At the DD-r²SCANH level, LiBeBO3 (Cc) shows a calculated band-gap energy of 11.96 eV.
According to r2SCAN meta-GGA, TlAgSe (P6<sub>3</sub>/mmc, no. 194) has a net magnetization of 0.00 μB/atom.
At the G0W0 with the Wannier-Mott model (from r²SCAN) level, RbSnCl<sub>3</sub> (Pnma, no. 62) shows a G0W0-BSE energy of the first direct exciton of 2.87 eV.
At the r²SCAN+rVV10 level, SrHBr (P4/nmm) shows a density ρ of 4.37 g/cm³, a formation energy with respect to competing phases of -53 meV atom⁻¹ and a cohesive energy E<sub>c</sub> of 3.55 eV atom⁻¹. Measurements on it find a density of 4.22 g/cm³ (PbClF type, 298 K).
At the r²SCAN+U level, VTcO<sub>4</sub> (I4<sub>1</sub>md, no. 109) shows an E(lowest non-altermagnetic order) − E(lowest altermagnetic order) of -19.2 meV per magnetic atom.
According to r2SCAN meta-GGA, PdGeF<sub>8</sub> (C2, no. 5) has a calculated band-gap energy of 0.99 eV.
According to r²SCAN+rVV10, Mg<sub>2</sub>ZrI<sub>6</sub> (P3m1, no. 156) has an E<sub>f</sub> of -1.12 eV atom⁻¹.
At the HSE06 hybrid DFT level, Si<sub>4</sub>As<sub>2</sub>S<sub>11</sub> (Cm, no. 8) shows a calculated E<sub>g</sub>^dir of 3.39 eV.
According to r²SCAN+rVV10, RbYTe<sub>2</sub> (P-3m1, no. 164) has a volume of 37.2 Å³/atom.
At the r2SCAN meta-GGA level, CoMnO(PO<sub>4</sub>) (C2/c, no. 15) shows a density ρ of 4.29 g/cm³, a formation energy with respect to competing phases of 7 meV atom⁻¹ and a cohesive energy E<sub>c</sub> of 5.23 eV atom⁻¹.
According to HSE06 hybrid DFT, LiLu<sub>2</sub>SbO<sub>6</sub> (P1, no. 1) has a volume of 13.0 Å³/atom.
At the r2SCAN meta-GGA level, Te<sub>4</sub>O<sub>11</sub>F<sub>2</sub> (C2/c, no. 15) shows a B<sub>0</sub> of 59 GPa.